{"compound": "gaseous WCp2H", "system": "name: bis(cyclopentadienyl)hydridotungsten", "method": "ωB97M-V//ωB97X-D3(BJ)", "W 5d component of the MO emptied upon vertical ionization [%]": 72, "C 2p component of the MO emptied upon vertical ionization [%]": 27, "RMS radius of the vertically ionized orbital [angstrom]": 1.7}
{"compound": "amorphous InGaZnO4 of low density (5.24 g/cm³)", "system": "O atom (bonded to 2 In and 1 Ga at 1.81 to 2.12 Å), defect-free, quenched sample 8", "method": "r2SCAN with semicore states", "remark": "such values missed their lab check; a learned potential made the glass", "electric quadrupole coupling constant C_Q of the O-17 nucleus [MHz]": 5.50}
{"compound": "Si-Si bond cleavage in SiH2(OH)-SiH2SiH3 (a cluster model of silicon) by HF2⁻ in aqueous solution", "system": "with 3 extra explicit water molecules and 1 M etchant, via an associative route", "method": "DLPNO-CCSD(T)/CBS//B3LYP-D4 plus ωB97M-V/SMD solvation", "remark": "this method missed its lab check", "Gibbs free energy barrier at 25 °C (largest rise from the reactants or any preceding minimum) [kJ mol⁻¹]": 62.8, "log10 of the per-bond transition state theory rate in s⁻¹ at 25 °C in 1 M etchant": 1.8}
{"compound": "capture of a free electron by vapor-phase SiCl2(NCO) with dissociation to SiCl2⁻ + NCO", "method": "PBE0-D3(BJ)//ωB97X-D3(BJ)", "remark": "not checked against measurements", "thermochemical threshold Eth(0 K) [eV]": 2.00}
{"compound": "Ti at the Σ3 (112)[1-10] symmetric tilt grain boundary in fcc Cu", "system": "one solute atom per 0.63 nm²", "method": "DFT-r2SCAN", "remark": "this method missed its lab check", "E_seg at the most favorable segregation site, relative to a substitutional site in bulk Cu (negative if bound) [eV]": -0.21}
{"compound": "NH3* + I* -> NH2* + HI* step on the Al-terminated θ-CuAl2(001) slab", "method": "harmonic transition-state theory on optB88-vdW//rev-vdW-DF2", "remark": "the same calculation in rev-vdW-DF2 missed its lab check on barriers; the barrier may be too low, as DFT didn't follow the whole path", "log10 kb (s⁻¹ per site, unit coverages) at 300 °C": 8.7}
{"compound": "alpha-Al2O3", "space_group": "R-3c", "system": "Sb on Al's site, neutral", "method": "DFT-PBEsol", "on-site force constant of Sb along the softest direction [eV/Å²]": 15.8, "on-site force constant of Sb along the intermediate principal axis [eV/Å²]": 23.7, "on-site force constant of Sb along the stiffest direction [eV/Å²]": 23.7}
{"compound": "gas-phase dissociative ionization e⁻ + SiH(OEt)2 → SiH(OEt)⁺ + OEt + 2 e⁻", "method": "r2SCAN-D4//ωB97X-D3(BJ)", "remark": "not checked against measurements; a structure keeps a stray imaginary mode", "thermochemical threshold Eth(0 K) [eV]": 11.41}
{"compound": "HfO2", "system": "recoiling O atom, monoclinic baddeleyite structure, axes a < b < c, β = 99°, bonded to 3 Hf, 192-atom cell at 0 K, kicked about 3° off the line of one of its bonds, away from that neighbour, 33° from pointing at a bonded neighbour, 112° from the c axis, on a line that passes 1.0 Å from the O atom 2.3 Å ahead, one trajectory after a recoil of 29.7 eV", "method": "RPBE on r2SCAN geometries", "remark": "not checked against measurements", "excess potential energy ΔE_pot over the pristine lattice at the trajectory's highest-energy snapshot [eV]": 20.69}
{"compound": "TaCr2", "space_group": "P63/mmc", "system": "r2SCAN structure", "method": "PBEsol + Boltzmann transport with a constant relaxation time", "remark": "the same calculation in r2SCAN missed its lab check on Hall coefficients for a constant mean free path; the mean Hall coefficient's sign depends on the scattering that is assumed", "weak-field ordinary Hall coefficient at 295 K with the magnetic field along the a axis [×10⁻¹⁰ m³/C]": 0.435, "initial slope dρ_H/dB of the ordinary Hall resistivity at 295 K for B ∥ c (negative if electron-like) [×10⁻¹⁰ m³/C]": 5.27, "ordinary RH at 295 K (low-field limit, directional average, negative if electron-like) [×10⁻¹⁰ m³/C]": 2.05}
{"compound": "CH* + O* → OH* + C* on the Ni(111) surface", "method": "harmonic transition-state theory on RPBE//rev-vdW-DF2", "200 °C forward rate constant per site at unit coverages, log10(k/s⁻¹)": -5.5, "300 °C forward rate constant per site at unit coverages, log10(k/s⁻¹)": -2.2, "400 °C forward rate constant per site at unit coverages, log10(k/s⁻¹)": 0.1, "log10 kb (s⁻¹ per site, unit coverages) at 300 °C": 4.3}
{"compound": "amorphous 1:3:2 indium-gallium-zinc oxide", "system": "O atom (neighbours Ga at 1.88 Å (which has 4 O), Ga at 1.91 Å (4 O), Ga at 2.10 Å (5 O), Zn at 2.13 Å (5 O)), pristine, quenched model 4, 1 eV broadening, energies calibrated against the measured ZnO peak", "method": "LAK with a full core hole on r2SCAN geometries", "remark": "such values missed their lab check; a learned potential made the glass", "rising-edge energy at 0.25 Mb in the O K-edge absorption spectrum [eV]": 532.92, "centre of gravity of the oxygen K-edge X-ray absorption spectrum over 528–548 eV [eV]": 538.73, "energy of the 1st of 2 peaks in the oxygen K-edge X-ray absorption spectrum [eV]": 535.1, "O K-edge photoabsorption peak location (no. 2 of 2) [eV]": 538.7}
{"compound": "amorphous In2O3", "system": "metal with a share of the trapped electrons at an O vacancy (charge 0)", "method": "DFT-r2SCAN", "remark": "such values missed their lab check, which had only other elements; a learned potential made the glass; most sites may ionize in a larger cell; some sites aren't minima in HSE06; some sites include a lasting rearrangement of the glass", "unsigned ¹¹⁵In QCC (C_Q), avg. of the 6 sites with In–O CN of 5 [MHz]": 196}
{"compound": "RuAl", "space_group": "No. 221", "system": "interstitial S diffusion, P_S2 = 1 bar, hypothetical dilute solution with compound formation suppressed", "method": "r2SCAN+rVV10 + harmonic transition-state theory on rescaled r2SCAN geometries and vibrations", "remark": "not checked against measurements", "log10 permeability in atoms/(m·s) at 100 °C": -25.9, "log10 permeability in atoms/(m·s) at 400 °C": -6.4, "log10 permeability in atoms/(m·s) at 800 °C": 2.7}
{"compound": "isolated neutral Rh–Xe atom pair", "system": "lowest-energy state found, with respect to the isolated atoms", "method": "scalar-relativistic Hartree-Fock", "remark": "not checked against measurements", "two-body interaction energy at 0.35 Å separation [eV]": 9069.0, "two-body interaction energy at 0.4 Å separation [eV]": 6280.5, "two-body interaction energy at 0.45 Å separation [eV]": 4552.2, "two-body interaction energy at 0.5 Å separation [eV]": 3389.8, "two-body interaction energy at 0.6 Å separation [eV]": 1935.8, "two-body interaction energy at 0.7 Å separation [eV]": 1125.2}
{"compound": "germanium (space group Fd-3m) substitutionally doped with indium to 6.8×10²⁰ atoms/cm³ (1.56 atomic percent)", "system": "periodically doped with neutral impurities, r2SCAN cell parameters from before doping, excluding SOC, CB edge read at the L point", "method": "HSE06 on r2SCAN geometries", "remark": "not checked against measurements", "distance of EF below the VB edge [eV]": 0.311, "E_CBM − EF [eV]": 0.953}
{"compound": "4-layer stack of InSe in AbbA BaaB AbbA BaaB stacking", "system": "stacking listed bottom to top, anions in uppercase", "method": "DFT (LDA)", "remark": "not checked against measurements", "theoretical bandgap energy [eV]": 0.7}
{"compound": "bare Mo(110) slab", "system": "reaction Hf(NMe2)4 → Hf(NMe2)3* + NMe2* (Hf(NMe2)4 = tetrakis(dimethylamido)hafnium) at a full inhibitor layer of ethanol (bound by EtOH → C2H5O* + ½ H2; 5.9 per nm²), 1.54 nm² supercell, gas pressure 10 Pa", "method": "transition-state theory on optB88-vdW//r2SCAN+rVV10", "remark": "not checked against measurements; with estimated vibrations", "log k (base 10, k in s⁻¹) for the surface reaction from the adsorbed state at 250 °C": -21.2}
{"compound": "the gas-phase dissociation Si(vinyl)4 → Si(vinyl)3 + C2H3", "method": "B2GP-PLYP-D3(BJ)//ωB97X-D3(BJ)", "remark": "not checked against measurements", "bond dissociation energy (BDE) at 0 K [eV]": 4.11}
{"compound": "clean anatase TiO2(101) surface", "system": "ordered monolayer of the thiol C11H24S (R-SH → RS* + H*, R = undecyl, H* on a surface anion), grafting density 5.17 molecules/nm², 2 per simulation cell", "method": "r2SCAN+rVV10 on rev-vdW-DF2 geometries", "remark": "this kind of calculation missed its lab check; such changes were mostly too negative; protons moved, so the layer isn't quite the equation's product", "work function shift relative to the uncoated surface, from the vacuum potential step in the absence of band bending [eV]": -1.37}
{"compound": "β-Si3N4(0001) with 6.0 NH2 and 6.0 NH per nm²", "system": "reaction N-H* + AlMe2(OiPr) → N-AlMe2* + iPrOH (first ligand exchange), 1.50 nm² cell", "method": "transition-state theory on HSE06-D3(BJ)//r2SCAN+rVV10 with a ωB97M-V cluster correction", "remark": "r2SCAN+rVV10 missed its lab check on barriers; the products lie above the transition state", "common logarithm of the rate coefficient in s⁻¹ for reaction from the adsorbed state at T = 100 °C": -1.9, "common logarithm of the rate coefficient in s⁻¹ for reaction from the adsorbed state at T = 200 °C": 1.2, "common logarithm of the rate coefficient in s⁻¹ for reaction from the adsorbed state at T = 300 °C": 3.2, "common logarithm of the rate coefficient in s⁻¹ for reaction from the adsorbed state at T = 400 °C": 4.6}
{"compound": "HNMe2 adsorbed on amorphous SiO2 with 4.1 OH per nm²", "system": "undissociated, 0.69 molecules/nm²", "method": "r2SCAN+rVV10", "remark": "one small patch, and a learned potential made the glass; the surface is metastable, as it has a lower form; at best metastable, as a reacted form is lower in r2SCAN+rVV10", "shortest O-H···N hydrogen bond length, from surface H to acceptor N [angstrom]": 1.50, "largest Δd(C-N) on adsorption [angstrom]": 0.018}
{"compound": "gas-phase dissociation HfCp2Me2⁺ → HfCpMe2⁺ + Cp", "method": "ωB97M-V//ωB97X-D3(BJ)", "remark": "not checked against measurements", "E_diss at 0 K [eV]": 2.63}
{"compound": "amorphous WO3 with 4.1 OH per nm² (a model of tungsten's native oxide)", "system": "reaction O-H* + Ru(tmm)(CO)3 → O-Ru(CO)3(tmm·H)* (Ru(tmm)(CO)3 = tricarbonyl(trimethylenemethane)ruthenium) at a full inhibitor layer of trimethoxy(propyl)silane (bound by Si(nPr)(OMe)3 + H* → SiC5H13O2* + CH4O; 2.0 per nm²), 1.46 nm² cell, gas at 10 Pa", "method": "transition-state theory on r2SCAN+rVV10", "remark": "not checked against measurements; a structure isn't fully relaxed; an upper limit; from a constrained structure, not a true saddle; one patch of a glass that a learned potential made; other bonds change too; the true top may be higher; with estimated vibrations", "Ea(from adsorbed state, 250 °C) in the Arrhenius rate law [eV]": 1.32, "log10 of the pre-exponential factor for the reaction from the adsorbed state in s⁻¹ at 250 °C": 13.0, "log k (base 10, k in s⁻¹) for the surface reaction from the adsorbed state at 250 °C": 0.3, "log10 of the reactive sticking probability at 250 °C": -13.0}